B2GP-PLYP-D3(BJ)//ωB97X-D3(BJ) run on gas-phase dissociative electron attachment e⁻ + TeCl(OiPr) → Te(OiPr) + Cl⁻ (remark: not checked against measurements) finished: thermochemical threshold at 0 K = -0.84 eV
PBE0-D3(BJ)//ωB97X-D3(BJ) run on gas-phase ion-pair formation e⁻ + GeH2Me2 → GeHMe2⁺ + H⁻ + e⁻ (remark: not checked against measurements) finished: thermochemical threshold at 0 K = 9.63 eV